r2SCAN+rVV10 gives the strontium iridium phosphide Sr2IrP in Amm2, No. 38 an Ir 5d orbital occupancy per atom of 8.6, an iridium 5d band centre (filled states only, Fermi level at zero) of -2.47 eV, a P 3p orbital occupancy per atom of 4.3 and a phosphorus 3p band centre (filled states only, Fermi level at zero) of -3.64 eV.
r2SCAN predicts that CaLa2YRu in P4/mmm has an average atomic basin volume of calcium from Bader analysis of 24.9 Å^3, an average atomic basin volume of lanthanum from Bader analysis of 35.3 Å^3, an average atomic basin volume of yttrium from Bader analysis of 37.5 Å^3 and an average atomic basin volume of ruthenium from Bader analysis of 39.0 Å^3.
HSE06 gives the sodium erbium selenide NaErSe2 in R-3m, No. 166 (remark: 4f levels left out) a theoretical energy band gap of 2.71 eV.
r2SCAN+rVV10 gives BaSbTe2F in P4/nmm an average atomic basin volume of barium from Bader analysis of 25.1 Å^3, an average atomic basin volume of antimony from Bader analysis of 27.3 Å^3, an average atomic basin volume of tellurium from Bader analysis of 42.1 Å^3 and an average atomic basin volume of fluorine from Bader analysis of 14.9 Å^3.
r2SCAN+rVV10 predicts that Cs2Sc2Sb2S in I4/mmm, No. 139 has a partial DOS of Sc 3d states at E_F per eV and Sc atom of 0.10, a partial DOS of Sb 5s states at E_F per eV and Sb atom of 0.009, a partial DOS of Sb 5p states at E_F per eV and Sb atom of 0.71 and a partial DOS of S 3p states at E_F per eV and S atom of 0.082.
r2SCAN+U+rVV10 gives the cesium mercury cobalt chloride Cs2HgCoCl6 in Fm-3m, No. 225 a conduction-band effective mass of 0.28 m_e.
r2SCAN+rVV10 predicts that C9H14Br4 in P-1, No. 2 has an E above hull of 92 meV atom⁻¹, an E_coh of 4.11 eV atom⁻¹ and a D_calc of 2.46 g/cm^3.
r2SCAN+rVV10 shifted to the HSE06 gap gives PtTiS4 in P2/m a n_∞ of 3.68, a high-frequency dielectric constant of 13.6, a 589 nm refractive index of 3.31, a Δn(λ → ∞) of 0.882, an optical birefringence at 589 nm of 1.247 and an absorption threshold for vertical transitions at α = 1 μm⁻¹ of 1.35 eV.
r2SCAN predicts that GdCmS3 in Pnma, No. 62 has an average atomic basin volume of gadolinium from Bader analysis of 16.4 Å^3, a mean atomic basin volume of curium from Bader analysis of 18.9 Å^3 and an average atomic basin volume of sulfur from Bader analysis of 25.9 Å^3.
r2SCAN+U+rVV10 gives the cesium strontium manganese iodide CsSrMnI6 in P1, No. 1 a spacing between the uppermost valence band and the next one of like spin of 0.25 eV.
r2SCAN predicts that Co3Al2Si3 in P-1 has a volume of 12.0 Å3/atom.
r2SCAN predicts that CrFeIr6 intermetallic in P-6m2, No. 187 has an average Bader charge of Cr of 1.12 e, an average Bader charge of Fe of 0.88 e and an average Bader charge of Ir of -0.33 e.
r2SCAN predicts that La3Mg7Pt4 intermetallic in C2/m, No. 12 has an unscreened plasma frequency of 3.29 eV, a Fermi-surface rms average of v_F of 3.87 ×10⁵ m/s, a ρ_0 × λ of 19.1 ×10⁻¹⁶ Ω m², a smallest intraband plasma frequency of 2.33 eV, a maximum plasma energy ħω_p of 4.22 eV and a product of resistivity and electron mean free path along the most favourable axis of 12.3 ×10⁻¹⁶ Ω m².
r2SCAN+rVV10 gives the lanthanum zinc antimonide LaZn2Sb2 in P-3m1, No. 164 an enthalpy of formation of -0.58 eV atom⁻¹.
r2SCAN shifted to the HSE06 gap gives the barium magnesium tin oxide BaMg2Sn2O7 in I4/mmm, No. 139 a n_∞ of 1.89, a high-frequency dielectric constant of 3.58, a 589 nm refractive index of 1.93, a Δn(λ → ∞) of 0.000, an optical birefringence at 589 nm of 0.002 and a ν_d of 34.
r2SCAN predicts that Rh3Ir2Pt3 in Immm has a Rh 4d orbital occupancy per atom of 8.2, a rhodium 4d band centre (filled states only, Fermi level at zero) of -2.96 eV, an Ir 5d orbital occupancy per atom of 7.8, an iridium 5d band centre (filled states only, Fermi level at zero) of -3.79 eV, a Pt 5d orbital occupancy per atom of 8.8 and a platinum 5d band centre (filled states only, Fermi level at zero) of -4.00 eV.
r2SCAN with spin–orbit coupling predicts that Na3BaAs2 in Immm has a spin splitting of the valence band of 0.00 meV, a valence-band linear Rashba/Dresselhaus spin-splitting coefficient of 0.00 eV Å, a SOC-induced conduction-band spin splitting of 0.00 meV and a conduction-band spin-splitting constant α of 0.00 eV Å.
r2SCAN+rVV10 gives C7H7CoNO6 in C2/c, No. 15 a N 2p orbital occupancy per atom of 3.2, a nitrogen 2p band centre (filled states only, valence band top at zero) of -5.37 eV, a H 1s orbital occupancy per atom of 0.5, a hydrogen 1s band centre (filled states only, valence band top at zero) of -7.74 eV, a Co 3d orbital occupancy per atom of 7.2 and a cobalt 3d band centre (filled states only, valence band top at zero) of -1.79 eV.
r2SCAN predicts that the titanium copper carbide Ti3CuC in Pm-3m, No. 221 has an imaginary part of the interband dielectric function at 3 eV of 15 and an imaginary part of the interband dielectric function at 5 eV of 8.4.
r2SCAN with spin–orbit coupling gives copper(I) phosphate in P-3m1, No. 164 an E_g (r2SCAN+SOC) of 0.72 eV.
r2SCAN+rVV10 gives Cs2PtSb2 in Cmcm an incompressibility of 19 GPa.
r2SCAN predicts that CsHSi2O5 in Pnma has a magnitude of the H quadrupole coupling constant of 0.028 MHz, a highest H NQR frequency of 0.023 MHz, a V_zz(Si) of -3.22 ×10²¹ V/m² and an asymmetry parameter of the electric field gradient at Si of 0.18.
r2SCAN+rVV10 predicts that Cd2TeSe in R3m, No. 160 has an elastic tensor component C11 of 70.4 GPa, an elastic tensor component C12 of 37.5 GPa, an elastic tensor component C13 of 33.8 GPa, an elastic tensor component C33 of 74.9 GPa, an elastic tensor component C44 of 11.8 GPa and an elastic tensor component C14 of -5.9 GPa.
r2SCAN+rVV10 gives the cesium scandium bromide CsScBr4 in C2/c, No. 15 an enthalpy of formation of -1.98 eV atom⁻¹.